We ran r2SCAN+rVV10 with HSE06 band edges on Rb-site Ba (Ba$_{Rb}$) in Mg$_5$Rb$_2$As$_4$ [Cmcm] and found that its transition level above valence band (+1/0) is 2.09 eV and its transition level below conduction band (+1/0) is 0.02 eV.